8-formula-unit SrZrO$_3$ perovskite supercell with 1 Zn substituted for Sr, zero stress, Pm, pseudocubic a ≤ b ≤ c; PBEsol on r2SCAN+rVV10 geometries (remark: not checked against measurements); site-averaged aa component of the Sr Born effective charge tensor 2.48 e; average Born dynamical charge of Sr along b 2.47 e; average Born effective charge of Sr along the c axis 2.51 e; site-averaged aa component of the Zn Born effective charge tensor 2.34 e; average Born dynamical charge of Zn along b 2.22 e; average Born effective charge of Zn along the c axis 1.83 e
BaTiO$_3$-based perovskite alloy with 2 Sr on the Ba sublattice and 2 Zr on the Ti sublattice per 8 formula units, stress-free SQS, one configuration, sp. gr. Cm, pseudocubic c ≥ b ≥ a; PBEsol on r2SCAN+rVV10 geometries (remark: not checked against measurements); site-averaged aa component of the Sr Born effective charge tensor 2.58 e; average Born dynamical charge of Sr along b 2.58 e; average Born effective charge of Sr along the c axis 2.61 e; site-averaged aa component of the Ba Born effective charge tensor 2.75 e; average Born dynamical charge of Ba along b 2.75 e; average Born effective charge of Ba along the c axis 2.83 e